GaCuS₂ (P-4m2), fixed CuGaSe₂ cell
functional: GW (G₀W₀@r2SCAN)
computed lowest direct bandgap: 0.515 eV
experimental value: unstrained GaCuS2 (chalcopyrite, I-42d): band gap = 2.4 eV (direct)

In₄Br₃Cl (Cm)
functional: SevenNet-l3i5 (machine-learned potential)
volume per atom: 34 Å³/atom

Zn₂Hg₂CdO₅ (R3m)
functional: PBEsol
enthalpy of formation: -0.8 eV per atom

Be₂LiNaP₂ (P-3m1)
functional: HSE06
computed E_gap: 2.3 eV

MoSbF₆ (R-3)
functional: HSE06
remark: doubtful: it relaxed to a cell whose proportions differ from the given one's by over 8%; without LO-TO splitting
top zone-centre optical mode: 588 cm^-1

AlLiRb₂F₆ (P-3m1), biaxially strained by -2% in the (11-20) plane
functional: r2SCAN
softest optical mode frequency at q = 0 (negative if unstable): 61.71 cm^-1

MnFe2Ge3 (Cmmm)
functional: r2SCAN
computed E_gap: 0.0 eV

TaCaO₃ (R3c)
functional: PBEsol
remark: without LO-TO splitting
top zone-centre optical mode: 742 cm^-1

Pb2CrSbO6 (C2/m)
functional: PET-OMat-S (machine-learned potential)
G_VRH: 75.49 GPa
Hill-averaged Young's modulus: 193.6 GPa
ν (Hill average): 0.282
speed of sound (longitudinal, polycrystalline): 5.344 km/s
transverse elastic wave velocity in the polycrystal: 2.945 km/s
Debye temperature from elastic wave velocities: 415.0 K

CdSnSe2 (P4/mmm)
functional: SCAN
volume per atom: 25 Å³/atom

Zn₃MgS₃Se (Amm2), (001) in-plane biaxial strain of -3%, no out-of-plane cell relaxation
functional: r2SCAN
computed lowest direct bandgap: 2.703 eV

Sc₂SrSe₄ (Fd-3m)
functional: r2SCAN
static dielectric constant ε_0: 16

AlZn₂Cu (Pmm2)
functional: r2SCAN
enthalpy of formation: -0.1 eV per atom

SnSr₂I₆ (C2/m)
functional: MS2
remark: doubtful: it includes the strain energy of another functional's geometry
enthalpy of formation: -1.5 eV per atom

Al₂CuCo (P4/mmm)
functional: r2SCAN
density of states within about 0.2 eV of the Fermi energy: 0.499 states/eV per atom
average Fermi velocity: 4.852 10⁵ m/s
free-carrier plasma energy averaged over all directions: 5.340 eV
free-carrier plasma energy in the ab plane: 5.771 eV
Drude plasma energy ħω_p along the c axis: 4.349 eV
mean ρ_0 × λ over crystal directions: 9.138 10⁻¹⁶ Ω m²

Pb₂CuAs₃ (Cc), biaxially strained by -1.5% in the (010) plane
functional: PET-MAD-S 1.6 (machine-learned potential)
softest optical mode frequency at q = 0 (negative if unstable): 35.98 cm^-1

V₄Se₄BrCl₃ (Cm)
functional: r2SCAN+D3(BJ)
remark: doubtful: the cell and its end members may not have kept one structure
mixing enthalpy with respect to P21/m VSeBr and P21/m VSeCl: 1.906 meV per atom

V₂MgI₆ (C2/m)
functional: optPBE-vdW
magnetic moment: 0.7 μB/atom

ZnCuCoZr (F-43m)
functional: MACE-MPA-0 (machine-learned potential)
enthalpy of formation: -0.2 eV per atom

RuZr₂Si₂ (Immm), +0.5% uniaxial strain parallel to [001]
functional: r2SCAN
density of states within about 0.2 eV of the Fermi energy: 0.517 states/eV per atom
energy relative to the unstrained structure: 0.380 meV per atom
uniaxial stress (+ tensile, − compressive): 1.420 GPa

Zn₃MnTe₄ (P-42m)
functional: revM11
magnetic moment: 0.0 μB/atom

hexagonal GaInO₃ (P6₃/mmc), at 3 gigapascals
functional: LDA (VWN)
computed E_gap: 1.6 eV
experimental value: GaInO3 (β-Ga2O3 type, C2/m) at ambient pressure: band gap = 3.3 eV (approximate)

AsSCl (P2₁/m)
functional: rVV10
computed E_gap: 1.2 eV

GeSiCSn (Cc), at 5 gigapascals
functional: LDA
volume per atom: 17 Å³/atom